Calculated properties

[DFT (PBEsol)] BiRuFe2O6 (space group R3, No. 146): electronic density of states near the Fermi level (within about 0.2 eV) = 0.534 states/eV per atom, spin polarization ratio near the Fermi energy = -82.07 %, largest local magnetic moment (spin contribution) = 3.547 μB